Calculated properties

Within RPBE//r²SCAN+rVV10, the etch step (*NH)3SiF + H2O(g) → (*NH)2SiF(OH) + *NH2 (H2O breaking the Si-N back bond; NH in place of three of the site's O neighbours) on α-cristobalite SiO2(101) with 4.9 single Si-OH groups per nm² (1.63 nm² cell) (remark: r2SCAN+rVV10 missed its lab check on barriers) is found to have an activation barrier relative to the adsorbed state of 1.54 eV, an apparent activation barrier relative to the separated reactants of 1.17 eV and an E_b,rev of 0.55 eV.
The reaction Si3H8(g) + H* → SiH3* + Si2H6(g) (exchange with a surface group; the molecule's Si atom gives one of its own H atoms to the leaving group, and takes the surface's) at a surface Si atom on H-covered Si(111) (1.15 nm² cell) was studied in ωB97M-V//r²SCAN+rVV10 (remark: not checked against measurements; a higher saddle may lie on the way), where its activation barrier relative to the adsorbed state equals 1.78 eV, its relative energy of the transition state (zero = separated reactants) equals 1.38 eV, its ΔE‡_rev (adsorbed products) equals 2.01 eV and its ΔE‡_overall, largest rise from any state to a subsequent one, desorption step included equals 1.78 eV.